Calculated properties

hexagonal lanthanum(III) oxide, germanium–germanium defect pair (GeLa–GeLa), charge -1, spin 1/2, about C1 symmetry, nucleus: La with 7 O at 2.33 to 2.88 Å, 3.81 Å from the atom with the most spin by PBEsol on HSE06 geometries (remark: this charge is never the stable one; the isotropic part lacks core polarization) -> isotropic part of the ¹³⁹La hyperfine tensor 54.0 MHz, axial component T of the ¹³⁹La A-tensor (A∥ = a_iso + 2T) 3.35 MHz
HfO2 (Pca21), La on Hf's site next to interstitial H, charge -1, spin 1/2, about C1 symmetry, nucleus: La with 8 O at 2.26 to 3.02 Å and 1 H at 2.34 Å, part of the defect, 2.34 Å from the atom with the most spin by HSE (remark: this charge is never the stable one; the electron may be partly the host's own; the isotropic part lacks core polarization) -> isotropic part of the ¹³⁹La hyperfine tensor -8.68 MHz, axial component T of the ¹³⁹La A-tensor (A∥ = a_iso + 2T) 4.11 MHz
HfZrO4 (Pc), La on Hf's site next to Y on Zr's site, polar orthorhombic phase, Hf and Zr in alternate (001) planes, charge -1, spin 1/2, about C1 symmetry, nucleus: La with 8 O at 2.22 to 3.07 Å, part of the defect, 4.71 Å from the atom with the most spin by DD-PBE0 on HSE06 geometries (remark: this charge is never the stable one; the defect's images may have set the spin's place; the isotropic part lacks core polarization) -> isotropic part of the ¹³⁹La hyperfine tensor 28.5 MHz, axial component T of the ¹³⁹La A-tensor (A∥ = a_iso + 2T) 18.9 MHz